Calculated properties

formula  space group  functional  B_0 [GPa]  lab value
zinc-blende ZnS  F-43m  r2SCAN, Reuss's bound at 300 K  76  bulk modulus 77 GPa (zincblende)